First-principles data

CsAgMgS2 (Cmme) / r2SCAN+rVV10 shifted to the HSE06 gap / direct absorption onset at α = 1 μm⁻¹: 3.50 eV / computed absorption onset relative to the band gap: 0.24 eV / direct absorption onset at α = 10 μm⁻¹: 4.32 eV / 589 nm absorption coefficient due to k-conserving transitions: 0.00 per μm / theoretical maximum power conversion efficiency of a 0.5 μm thick solar cell from direct absorption: 1.5 %
BaHfF6 (Fm-3m) / r2SCAN shifted to the HSE06 gap / long-wavelength refractive index: 1.36 / optical dielectric constant: 1.84 / refractive index at 589 nm: 1.36 / Abbe number: 84 / direct absorption onset at α = 1 μm⁻¹: 9.46 eV / computed absorption onset relative to the band gap: 0.34 eV
NaReO2F2 (Cmcm) / HSE / computed band gap: 0.0 eV
TiCuGa (Cmcm) / r²SCAN / titanium 3d density of states at the Fermi energy per eV per titanium atom: 0.89 / copper 3d density of states at the Fermi energy per eV per copper atom: 0.079 / gallium 4s density of states at the Fermi energy per eV per gallium atom: 0.011 / gallium 4p density of states at the Fermi energy per eV per gallium atom: 0.15